Calculated properties

La2GaSi2 (C2/m) / r²SCAN / Vzz(Ga): -3.68 ×10²¹ V/m² / Ga quadrupolar asymmetry parameter ηQ: 0.67 / abs(CQ) for Ga: 15.2 MHz / highest nuclear quadrupole resonance frequency of gallium: 8.15 MHz
Ag₂SnTeO₆ (C2/m, no. 12) / r²SCAN / Vzz(Ag): -4.53 ×10²¹ V/m² / Ag quadrupolar asymmetry parameter ηQ: 0.45 / Vzz(Sn): -0.71 ×10²¹ V/m² / Sn quadrupolar asymmetry parameter ηQ: 0.79 / Vzz(Te): 1.26 ×10²¹ V/m² / Te quadrupolar asymmetry parameter ηQ: 0.88
CaYMg14 (P-6m2) / r²SCAN / Vzz(Ca): 1.50 ×10²¹ V/m² / Ca quadrupolar asymmetry parameter ηQ: 0.00 / abs(CQ) for Ca: 1.48 MHz / highest nuclear quadrupole resonance frequency of calcium: 0.318 MHz / Vzz(Y): 3.14 ×10²¹ V/m² / Y quadrupolar asymmetry parameter ηQ: 0.00
C₂₆H₃₀Cu₂N₄O₁₀ (P1̄, no. 2) / r²SCAN+rVV10 / Vzz(Cu): -17.3 ×10²¹ V/m² / Cu quadrupolar asymmetry parameter ηQ: 0.04 / abs(CQ) for Cu: 92.1 MHz / highest nuclear quadrupole resonance frequency of copper: 46.0 MHz
KCe₂N₃ (P6₃/mmc, no. 194) / r²SCAN / Vzz(K): -4.37 ×10²¹ V/m² / K quadrupolar asymmetry parameter ηQ: 0.00 / abs(CQ) for K: 6.37 MHz / highest nuclear quadrupole resonance frequency of potassium: 3.18 MHz / Vzz(Ce): 21.5 ×10²¹ V/m² / Ce quadrupolar asymmetry parameter ηQ: 0.00
Ru₂TaGe (I4/mmm, no. 139) / r²SCAN / Vzz(Ru): 3.40 ×10²¹ V/m² / Ru quadrupolar asymmetry parameter ηQ: 0.00 / abs(CQ) for Ru: 37.8 MHz / highest nuclear quadrupole resonance frequency of ruthenium: 11.3 MHz / Vzz(Ta): -6.02 ×10²¹ V/m² / Ta quadrupolar asymmetry parameter ηQ: 0.00
CsNa₂PS₄ (I4̄2m, no. 121) / r²SCAN+rVV10 / Vzz(Cs): -3.79 ×10²¹ V/m² / Cs quadrupolar asymmetry parameter ηQ: 0.00 / abs(CQ) for Cs: 0.314 MHz / highest nuclear quadrupole resonance frequency of cesium: 0.067 MHz / Vzz(Na): 1.14 ×10²¹ V/m² / Na quadrupolar asymmetry parameter ηQ: 0.00
cuprous oxide (Cu₂O) (Cmcm, no. 63) / r²SCAN / Vzz(O): -3.78 ×10²¹ V/m² / O quadrupolar asymmetry parameter ηQ: 0.92 / abs(CQ) for O: 2.34 MHz / highest nuclear quadrupole resonance frequency of oxygen: 0.627 MHz
La₂CoGa₆ (Fm3̄m, no. 225) / r²SCAN / Vzz(La): 0.06 ×10²¹ V/m² / La quadrupolar asymmetry parameter ηQ: 0.00 / abs(CQ) for La: 0.282 MHz / highest nuclear quadrupole resonance frequency of lanthanum: 0.060 MHz / Vzz(Co): 0.03 ×10²¹ V/m² / Vzz(Ga): -0.80 ×10²¹ V/m²
PbN₂I₂ (C2/m, no. 12) / r²SCAN+rVV10 / Vzz(Pb): 0.88 ×10²¹ V/m² / Pb quadrupolar asymmetry parameter ηQ: 0.24 / Vzz(N): -11.5 ×10²¹ V/m² / N quadrupolar asymmetry parameter ηQ: 0.00 / abs(CQ) for N: 5.69 MHz / highest nuclear quadrupole resonance frequency of nitrogen: 4.27 MHz
MgNb₄S₈ (P6₃/mmc, no. 194) / r²SCAN / Vzz(Mg): -0.76 ×10²¹ V/m² / Mg quadrupolar asymmetry parameter ηQ: 0.00 / abs(CQ) for Mg: 3.66 MHz / highest nuclear quadrupole resonance frequency of magnesium: 1.10 MHz
K₃LiPu₂O₉ (P3̄m1, no. 164) / r²SCAN+U / Vzz(Li): 0.00 ×10²¹ V/m²